{"compound": "amorphous InGaZnO4 of low density (5.53 g/cm³)", "system": "Ga atom (bonded to 4 O; 3.69 Å from the defect) at interstitial H (charge -1; as H on metal; nearest metals In at 1.7 Å, Ga at 2.9 Å, In at 2.9 Å, Ga at 3.4 Å and Ga at 3.5 Å)", "method": "DFT-r2SCAN", "remark": "such values missed their lab check; a learned potential made the glass; usually not the lowest form at this charge; includes a lasting rearrangement of the glass; the sign means little, as η is near 1", "⁷¹Ga quadrupole coupling constant (C_Q) [MHz]": 18.1, "electric field gradient asymmetry parameter": 0.94}